Calculated properties

LDA run on LiO2 [P21/c], neutral O vacancy (3-fold site), 24-atom cell, O-rich (remark: doubtful: it includes the strain energy of another functional's geometry) finished: ΔE_f = 1.17 eV
HSE run on TaRuCuPt3 [R3m, No. 160] (remark: doubtful: it includes the strain energy of another functional's geometry) finished: formation enthalpy = -0.14 eV per atom
r2SCAN+D3(BJ)-ATM run on BaTi2Nb2O6 [P4/mmm], neutral Ti vacancy, 33-atom cell, from the pure elements finished: ΔE_f = 4.63 eV
r²SCAN run on Ca3Y [P4/nmm] finished: formation enthalpy = 0.03 eV per atom